First-principles data

We ran transition-state theory on r2SCAN+rVV10 on the reaction Hf(NEtMe)4 → HfC12H32N4(H)* (in which the surface's O-H bond parts, with what it took from the surface in brackets; Hf(NEtMe)4 = tetrakis(ethylmethylamido)hafnium) at a full inhibitor layer of bis(dimethylamino)dimethylsilane (bound by SiMe2(NMe2)2 + H* → SiC4H12N* + C2H7N; 1.7 per nm²), less one molecule per cell, on amorphous HfO2 with 6.7 OH per 100 Å² of surface (lateral cell area 1.19 nm², under 10 Pa of gas) (remark: not checked against measurements; a product has no bond to the surface, and might desorb; crowded by its periodic images; one patch of a glass that a learned potential made; the product can fall back, so it assumes a further step that takes 1 s; with estimated vibrations) and found that its log10 of the net rate per site in s⁻¹, ignoring competing reactions (150 °C) is -2.3, its log10 of the net rate per site in s⁻¹, ignoring competing reactions (250 °C) is -5.0 and its log10 of the net rate per site in s⁻¹, ignoring competing reactions (350 °C) is -7.1.

We ran transition-state theory on optB88-vdW//r2SCAN+rVV10 on the reaction O-H* + Ru(EtCp)2 → O-Ru(EtCp)* + EtCpH (Ru(EtCp)2 = bis(ethylcyclopentadienyl)ruthenium) at a full inhibitor layer of dichlorodimethylsilane (bound by SiMe2Cl2 + H* → SiC2H6Cl* + HCl; 2.8 per nm²) on amorphous SiO2 with 4.1 OH per 100 Å² of surface (lateral cell area 1.45 nm², under 10 Pa of gas) (remark: not checked against measurements; one patch of a glass that a learned potential made; the slab has a lower form; with estimated vibrations) and found that its log10 of the net rate per site in s⁻¹, ignoring competing reactions (150 °C) is -19.8.

When the reaction [C5H7O2]* + Mo(C6H6)2 → [C5H7O2]Mo(C6H6)* + C6H6 at a full inhibitor layer of acetylacetone (enol) (bound by Hacac → C5H7O2* + ½ H2; 3.4 per nm²), less one molecule per cell, on pristine TiN(100) (lateral cell area 1.78 nm², under 10 Pa of gas) is calculated with transition-state theory on optB88-vdW//r2SCAN+rVV10 (remark: not checked against measurements; a structure isn't fully relaxed; its electronic state is in doubt; the top may be a constrained point on the way into the layer; with estimated vibrations), the log10 of the net rate per site in s⁻¹, ignoring competing reactions (150 °C) is -7.0, the log10 of the net rate per site in s⁻¹, ignoring competing reactions (250 °C) is -5.7 and the log10 of the net rate per site in s⁻¹, ignoring competing reactions (350 °C) is -4.7.